Computed values

Crystal, Case, Theory, Remark, Fermi contact term for ⁶⁹Ga [MHz], Ga-69 dipolar hyperfine constant A_dip (A∥ = A_iso + 2A_dip) [MHz]
wurtzite gallium nitride, "substitutional Ag on the Ga site (AgGa), charge 0, spin 1, about Cs symmetry, nucleus: Ga with 4 N at 1.94 to 1.95 Å, 1.94 Å from the atom with the most spin, mean of 2 alike, the higher in axial coupling's size of 2 such", DD-PBE0 on HSE06 geometries, the isotropic part lacks core polarization, -27.8, 1.02
cubic gallium arsenide, "defect pair of substitutional B on the Ga site and the Ga vacancy (BGa–VGa), charge -1, spin 1, about Cs symmetry, nucleus: Ga with 4 As at 2.44 to 2.50 Å, 4.32 Å from the atom with the most spin, mean of 2 alike", hybrid DFT (HSE06), the isotropic part lacks core polarization, -19.6, 1.23
monoclinic gallium oxide, "defect pair of substitutional Mg on the Ga site and substitutional Sn on the Ga site (MgGa–SnGa), charge +1, spin 1/2, on the Ga site with 6 O at a mean 2.00 Å and the Ga site with 6 O at a mean 2.00 Å, about C1 symmetry, nucleus: Ga with 6 O at 1.93 to 2.09 Å, 2.09 Å from the atom with the most spin", r2SCAN on HSE06 geometries, the isotropic part lacks core polarization; in a test radical the isotropic part was over 25% off the all-electron value, -42.3, -0.59